According to DFT-r2SCAN, Sc6Ni12Pt4Si7 (space group #216) has a net spin moment of 0.00 Bohr magnetons per atom. At the r2SCANh level, Rb2HfTe3 (space group #14) shows a net spin moment of 0.00 Bohr magnetons per atom. According to DFT-r2SCAN, Cs2KYH6 (space group #166) has a net spin moment of 0.00 Bohr magnetons per atom. At the HSEsol level, SrCu15ZnGa8Al7Te32 (space group #1) shows a net spin moment of 0.00 Bohr magnetons per atom. According to DFT-r2SCAN, Y3Cu6Sn5 (space group Immm) has a net spin moment of 0.00 Bohr magnetons per atom. At the r2SCAN+rVV10 level, CuSc2InS4 (space group P2/m) shows a net spin moment of 0.00 Bohr magnetons per atom. According to DFT-r2SCAN, ordered Ga1.5Al0.5O3 (space group #33) has a net spin moment of 0.00 Bohr magnetons per atom. According to DFT-r2SCAN, Ti2CuO (space group #129) has a net spin moment of 0.00 Bohr magnetons per atom. According to DFT-r2SCAN, CeThO4 (space group #164) has a net spin moment of 0.00 Bohr magnetons per atom. According to DFT-r2SCAN, Cs3PS4 (space group Pnma) has a net spin moment of 0.00 Bohr magnetons per atom. At the DFT-r2SCAN level, Fe2HfAl (space group #225) shows a net spin moment of 0.00 Bohr magnetons per atom. At the DFT-r2SCAN level, Pd4Pt4Bi (space group #139) shows a net spin moment of 0.00 Bohr magnetons per atom. At the r2SCAN+rVV10 level, Zn3BeO4 (space group #215) shows a net spin moment of 0.00 Bohr magnetons per atom. According to DFT-r2SCAN, Li2AuSc2O4Cl (space group R-3m) has a net spin moment of 0.00 Bohr magnetons per atom. At the DFT-r2SCAN level, Ta3Re3N (space group #227) shows a net spin moment of 0.00 Bohr magnetons per atom. At the DFT-r2SCAN level, SrTh2Zr6N9 (space group #12) shows a net spin moment of 0.00 Bohr magnetons per atom. At the DFT-r2SCAN level, Lu2Bi2Hf3O12 (space group #2) shows a net spin moment of 0.00 Bohr magnetons per atom. At the DFT-r2SCAN level, Mo6ZnGa5C3 (space group #36) shows a net spin moment of 0.00 Bohr magnetons per atom. According to r2SCAN+U+rVV10, Fe2O(NO3)4 (space group #5) has a net spin moment of 0.00 Bohr magnetons per atom. At the DFT-r2SCAN level, BaLuGaTaN3 (space group #63) shows a net spin moment of 0.00 Bohr magnetons per atom. According to DFT-r2SCAN, TaMo4 (space group #87) has a net spin moment of 0.00 Bohr magnetons per atom. At the DFT-HSE06 level, MgGa2SnN4 (space group Pc) shows a net spin moment of 0.00 Bohr magnetons per atom. According to r2SCAN+rVV10, Pa2GeO6 (space group #9) has a net spin moment of 0.00 Bohr magnetons per atom. At the DFT-r2SCAN level, Al17P18H3 (space group R3m) shows a net spin moment of 0.00 Bohr magnetons per atom. According to DFT-r2SCAN, Sc3B3NH (space group R-3m) has a net spin moment of 0.00 Bohr magnetons per atom. At the DFT-PBEsol level, Hf2ZrPbB5 (space group #187) shows a net spin moment of 0.00 Bohr magnetons per atom. At the DFT-r2SCAN level, Y3Co8Ge (space group P63/mmc) shows a net spin moment of 0.83 Bohr magnetons per atom. According to DFT-r2SCAN, Ba5In3HfTa3O18 (space group #1) has a net spin moment of 0.00 Bohr magnetons per atom. According to DFT-r2SCAN, Hf2Zr3N6 (space group #164) has a net spin moment of 0.00 Bohr magnetons per atom. At the DFT-r2SCAN level, LiNiGe (space group #194) shows a net spin moment of 0.00 Bohr magnetons per atom. According to r2SCAN+rVV10, ZnP2 (space group Pna21) has a net spin moment of 0.00 Bohr magnetons per atom. At the DFT-r2SCAN level, HfIn (space group #63) shows a net spin moment of 0.00 Bohr magnetons per atom.